First-principles data

DFT (r2SCAN) gives Ag2 Co1 In1 Pd1 [P3m1, #156] a mean atomic volume of 18.2 Å^3/atom.

DFT (LDA) gives Al2 Ga2 N3 P1 [Cm, #8] a mean atomic volume of 12.8 Å^3/atom.